First-principles data

formula & space group & theory & total-energy difference E − E(ordered P6/mmm) [meV atom⁻¹] \\
\hline
ordered Ta$_{0.5}$Nb$_{0.5}$B$_{2}$ & Pmmm & r²SCAN+SOC & 0.514 \\